MnAu5In [P4/mmm, no. 123] | r2SCAN+rVV10 | N(E) within ~0.4 eV of E_F: 0.376 states/eV per atom | spin polarisation of the electronic states near the Fermi level: -15.53 % | maximum site-projected spin moment: 4.465 Bohr magnetons